Calculated properties

Ta2WSi2C5 in P3m1, No. 156 by PET-OMat-S (machine-learned potential) → energy of formation 0.1 eV per atom
Ce2SeH4 in R-3m by DFT-PBEsol → energy of formation -0.9 eV per atom
Mn2N (dimanganese nitride) in P63/mmc, No. 194 by DFT-r2SCAN → energy of formation -0.1 eV per atom
BaSBr in C2/m by DFT-r2SCAN → energy of formation -2.0 eV per atom
TiCuFeAl in F-43m, No. 216 by PET-OMat-S (machine-learned potential) → energy of formation -0.3 eV per atom
Cu2HgPbSeTe3 in Cm, No. 8 by DFT-HSE06 (remark: doubtful: it includes the strain energy of another functional's geometry) → energy of formation -0.2 eV per atom
Hf2CrSi2 in C2/m, No. 12, FM by MS1 (remark: doubtful: it includes the strain energy of another functional's geometry) → energy of formation -0.5 eV per atom
ordered FeCl0.5I2.5 in Amm2, No. 38 by r²SCAN+rVV10 → energy of formation -0.6 eV per atom
ordered Hf0.5Zr0.5N in R-3m, No. 166 by DFT-r2SCAN → energy of formation -2.0 eV per atom
2H-niobium ditelluride by r²SCAN+D3(BJ) → energy of formation -0.5 eV per atom
SrCaFe2O4 in I4/mmm, No. 139 by AM05 (remark: doubtful: it includes the strain energy of another functional's geometry) → energy of formation -2.0 eV per atom
TiCu6Al in Pmm2, No. 25 by DFT-HSE06 (remark: doubtful: it includes the strain energy of another functional's geometry) → energy of formation -0.1 eV per atom
CH7P7O4 in Pc, No. 7 by r²SCAN+D3(BJ) → energy of formation -0.4 eV per atom
Pd2SiGe2 in R3m, No. 160 by DFT-r2SCAN → energy of formation 0.1 eV per atom
ordered In0.75Ga0.25Bi in R-3m, No. 166 by MACE-MPA-0 (machine-learned potential) → energy of formation 0.1 eV per atom
Y2Fe17 in R-3m, No. 166 by DFT-r2SCAN (remark: doubtful: it includes the strain energy of another functional's geometry) → energy of formation 0.1 eV per atom
ZrNb2SiC4 in P3m1, No. 156 by DFT-HSE06 (remark: doubtful: it includes the strain energy of another functional's geometry) → energy of formation 0.0 eV per atom
KMg4Bi3 in R-3m, No. 166 by WC (remark: doubtful: it includes the strain energy of another functional's geometry) → energy of formation -0.3 eV per atom
BeAg2GeTe3S in P1 by DFT-r2SCAN → energy of formation -0.3 eV per atom
BaCdBiF in P4/nmm, No. 129 by BLYP (remark: doubtful: it includes the strain energy of another functional's geometry) → energy of formation -1.8 eV per atom
PdCoAu6 in I4/mmm, No. 139 by DFT-r2SCAN (remark: doubtful: it includes the strain energy of another functional's geometry) → energy of formation 0.1 eV per atom
Hf2ZrVN4 in Pmmm by DFT-r2SCAN → energy of formation -1.7 eV per atom
tetragonal double perovskite strontium iron niobate by vdW-DF2 (remark: not the ground state) → energy of formation -3.0 eV per atom
Ru2CuAl6 in Immm, No. 71 by DFT-HSE06 → energy of formation -0.3 eV per atom